DFT results

[ωB97M-V//ωB97X-D3(BJ)] gaseous CoCp(py), name: (cyclopentadienyl)(pyridine)cobalt (remark: not checked against measurements; spin-contaminated): EA (vertical) = 0.25 eV, electron affinity E(optimized neutral) − E(optimized anion) = 0.63 eV, vertical detachment energy of the anion = 0.74 eV
[B2GP-PLYP-D3(BJ)//ωB97X-D3(BJ)] gaseous Cr(CO)4(SMe2), name: tetracarbonyl(dimethyl sulfide)chromium (remark: not checked against measurements; this method's vertical and adiabatic electronic energies are in an impossible order, so at least one is poor): EA (vertical) = 1.33 eV